{"formula": "tetragonal PbTiO3", "sg": "P4mm", "case": "Sc on Pb's site", "xc": "DFT-r2SCAN", "r_min(Sc–O), charge state q = +1 [Å]": 2.10, "distance of the Sc atom from the lattice site, charge +1 [Å]": 0.50, "r_min(Sc–O), charge state q = 0 [Å]": 2.10, "distance of the Sc atom from the lattice site, charge 0 [Å]": 0.50}
{"formula": "ordered Hf0.5Zr0.5O2", "sg": "P-1, no. 2", "case": "substitutional scandium on the hafnium site, ordered phase of the alloy", "xc": "DFT-HSE06", "remark": "this charge state isn't settled", "r_min(Sc–O), charge state q = +3 [Å]": 2.04, "distance of the Sc atom from the lattice site, charge +3 [Å]": 0.33, "r_min(Sc–O), charge state q = +2 [Å]": 2.05, "distance of the Sc atom from the lattice site, charge +2 [Å]": 0.34}